Computed values

formula  space group  case  method  remark  result
4H-carborundum  P6_3mc, hexagonal  F_C-Ge_Si, lowest-energy structure taken separately for each charge  DD-r2SCAN  not checked against measurements  defect relaxation volume in charge state +3 at EF = E_VBM 7.2 Å³; relaxation volume in charge state +3 with the Fermi level at the conduction band minimum 8.6 Å³; slope of defect formation energy vs. (001) biaxial tensile strain, charge state +3, Fermi level at VBM -312 meV/%; strain sensitivity of the defect formation energy under [100] uniaxial tensile stress, signed minimum over orientations (q = +3, Fermi level at VBM) -138 meV/%; strain coefficient of the formation energy (tension positive) for uniaxial loading along [100] with free lateral relaxation, most positive over orientations, charge +3, Fermi level at EV -118 meV/%
wurtzite aluminium nitride  P6_3mc, hexagonal  Be_Al-Ti_Al, lowest-energy structure taken separately for each charge  DD-r2SCAN  not checked against measurements  defect relaxation volume in charge state -1 at EF = E_VBM 0.8 Å³; relaxation volume in charge state -1 with the Fermi level at the conduction band minimum -6.3 Å³; slope of defect formation energy vs. (001) biaxial tensile strain, charge state -1, Fermi level at VBM -195 meV/%; strain sensitivity of the defect formation energy under [100] uniaxial tensile stress, signed minimum over orientations (q = -1, Fermi level at VBM) -75 meV/%; strain coefficient of the formation energy (tension positive) for uniaxial loading along [100] with free lateral relaxation, most positive over orientations, charge -1, Fermi level at EV -57 meV/%
monoclinic zirconium oxide  -  C_O-Ga_Zr, lowest-energy structure taken separately for each charge  HSE  not checked against measurements  defect relaxation volume in charge state +2 at EF = E_VBM 3.3 Å³; relaxation volume in charge state +2 with the Fermi level at the conduction band minimum 2.2 Å³
rutile SnO2  P42/mnm  interstitial Ru, in the lowest form on its migration path  HSE  a rival form or path lies close; not checked against measurements  defect relaxation volume in charge state +2 at EF = E_VBM 10.4 Å³; relaxation volume in charge state +2 with the Fermi level at the conduction band minimum 28.1 Å³